{"compound": "TaMn4Ni15", "space_group": "P4/mmm, tetragonal", "method": "r2SCAN", "worst-axis ρ0λ [×10⁻¹⁶ Ω m²]": 31.8, "transport spin polarization [%]": 15}
{"compound": "CuAuZn3", "space_group": "P2_1/m, monoclinic", "method": "r2SCAN", "worst-axis ρ0λ [×10⁻¹⁶ Ω m²]": 12.4}